Computed values

1. amorphous InGaZnO4 of low density (4.75 g/cm³), Zn atom (neighbours O at 1.89, 1.90 and 1.97 Å; H at 1.84 Å; nearest metal Zn at 2.80 Å; 1.84 Å from the defect) at an O vacancy holding two H (charge +2; as one H on metal and a hydroxyl; the missing O was bonded to 1 In and 3 Zn; nearest metals Zn at 1.9 Å, In at 1.9 Å, Zn at 2.0 Å, Zn at 3.1 Å and Zn at 3.2 Å): HSE06 on r²SCAN geometries (remark: such values missed their lab check; a learned potential made the glass) ⁶⁷Zn quadrupolar coupling constant C_Q 30.6 MHz, quadrupolar asymmetry parameter ηQ 0.45